{"formula": "pristine iridium (111) substrate", "case": "C atom (bonded to H, O and 2 C; one of 4 alike) of intact adsorbed Ti(OiPr)4, coverage 0.63 per nm²", "xc": "PBEsol ΔSCF on r2SCAN+rVV10 geometries", "remark": "not checked against measurements", "core-level C 1s binding-energy shift (relative to C bonded to H, O and 2 C in gaseous Ti(OiPr)4, after adding the adsorbate-free surface's work function) [eV]": -0.32}
{"formula": "AlP:Zn (F-43m, N_Zn = 7.6×10²⁰ cm⁻³, 3.12% of Al sites)", "case": "periodic array of neutral dopants, at the undoped r2SCAN lattice, no spin-orbit coupling", "xc": "LAK on r2SCAN geometries", "remark": "the same calculation in HSE06 missed its lab check", "free-hole optical mass m_opt [m0]": 0.691, "plasma energy E_p without background dielectric screening [eV]": 1.23}
{"formula": "hexagonal TaN (tantalum nitride)", "sg": "P-6m2, no. 187", "case": "solute Cr atoms, rich limits set by the pure elements or spontaneous vacancies, ignoring other compounds", "xc": "optB86b-vdW on r2SCAN geometries", "remark": "not checked against measurements", "activation energy for interstitial diffusion at equilibrium under Ta-rich conditions, referenced to the most stable site [eV]": 9.72, "activation energy for interstitial diffusion at equilibrium under N-rich conditions, referenced to the most stable site [eV]": 12.39}
{"formula": "hydroxylated hexagonal La2O3(0001), with 10.0 OH per nm²", "case": "surface O atom (bonded to 3 La, and to Si of the adsorbate; 0.1 Å below the adsorbate-free surface's top heavy atom) beside reacted SiH2I2 (split into H2ISi (on O) and I (on La)), coverage 0.83 per nm²", "xc": "r2SCAN on r2SCAN+rVV10 geometries", "remark": "one of several forms of this termination; the surface is metastable, as it has a lower form; other products may be lower", "ground-state partial charge on O from Bader analysis [e]": -1.55}
{"formula": "CdTe (F-43m) with N on 6.25% of the Te sites (9.0×10²⁰ cm⁻³)", "case": "periodic array of neutral dopants, at the undoped r2SCAN+rVV10 lattice, no spin-orbit coupling", "xc": "HSE06 on r2SCAN geometries", "remark": "not checked against measurements", "number of free holes per dopant atom": 1, "theoretical E_C − E_V of the undoped host [eV]": 1.545}
{"formula": "c(4×4)β reconstruction of clean AlAs(001)", "case": "reaction GaCl3(g) → GaCl2* + Cl* (dissociative adsorption) at the two atoms of one dimer (bare As and bare As), the dimer is the middle one of its block, 1.28 nm² cell", "xc": "r2SCAN+rVV10", "zero-point energy correction to the activation barrier from the adsorbed state [eV]": -0.02, "change in zero-point energy from the separated reactants to the transition state [eV]": 0.00, "ZPE correction to E_ads (before reaction) [eV]": 0.01, "ΔZPE of reaction from the separated reactants to the product [eV]": 0.01}
{"formula": "monoclinic InGaZnO4 (IGZO)", "sg": "P2/m, no. 10", "case": "Li–Li defect pair (Li_Zn–Li_Zn), Ga and Zn ordered in rows, charge -1, spin 1/2, about Cs symmetry, nucleus: Zn with 4 O at 1.96 to 2.03 Å, 4.11 Å from the atom with the most spin, mean of 2 alike", "xc": "r2SCAN on HSE06 geometries", "remark": "the isotropic part lacks core polarization", "⁶⁷Zn Fermi contact parameter a [MHz]": -1.69, "Zn-67 anisotropic HFCC A_dip (A∥ = A_iso + 2A_dip) [MHz]": 0.32}
{"formula": "amorphous Ga-Zn oxide (Ga:Zn = 1:5)", "case": "Ga atom (with a share of the trapped electrons; neighbours O at 1.89, 1.90 and 1.90 Å; nearest metal Zn at 2.42 Å; 1.62 Å from the defect) at an O vacancy (charge 0; the missing O was bonded to 1 Ga and 3 Zn; nearest metals Zn at 1.6 Å, Ga at 1.6 Å, Zn at 2.4 Å, Zn at 2.4 Å and Ga at 3.2 Å)", "xc": "HSE06 on r2SCAN geometries", "remark": "such values missed their lab check; a learned potential made the glass", "⁷¹Ga quadrupole coupling constant (C_Q) [MHz]": -23.9, "EFG asymmetry parameter η": 0.61}
{"formula": "monoclinic HfO2", "sg": "P21/c", "case": "Ta on Hf's site next to interstitial H, in its lowest form at each charge", "xc": "r2SCAN", "remark": "the supercell may bias an open shell's anisotropy; not checked against measurements", "biaxial strain coefficient of the formation energy ((001) plane, tensile strain positive) in charge state -1, Fermi energy at the valence-band maximum [meV/%]": -80, "formation energy strain slope, uniaxial tension ∥ [100], q = -1, E_F − E_VBM = 0 [meV/%]": -66}
{"formula": "GaAlSb2", "sg": "P-4m2", "case": "Fe on Ga's site, an ordered alloy", "xc": "DD-RSH-CAM", "remark": "this method missed its lab check", "highest thermodynamically stable charge state [e]": 0.00, "lowest stable charge state q [e]": -1}
{"formula": "reaction Ni(iPr-dad)* → Ni* + iPr-dad* on Ni/Si-terminated NiSi(010) (axes b < a < c)", "case": "iPr-dad: 1,4-diisopropyl-1,4-diazabutadiene", "xc": "rev-vdW-DF2", "Ni-N separation at the saddle point for the dissociating bond [Å]": 3.15, "absolute value of the transition-state imaginary frequency, frozen slab [cm-1]": 56, "net adsorbate charge at the transition state from Bader analysis [e]": -1.66, "zero-point energy correction to the forward activation energy [eV]": -0.02}
{"formula": "Al2O3 on (001) silicon", "case": "O atom (bonded to 3 Al at 1.77 to 1.94 Å; 5.1 Å from the defect's centre; 2.7 Å into the amorphous Al2O3 from the interface) at an O vacancy (charge 0; 4.3 Å into the amorphous Al2O3 from the interface) in a stack", "xc": "r2SCAN ΔSCF on HSE06 geometries", "remark": "atoms' shifts narrowly missed their lab check; one small model of the interface", "XPS binding-energy shift of O 1s from the same atom's defect-free value [eV]": 0.02}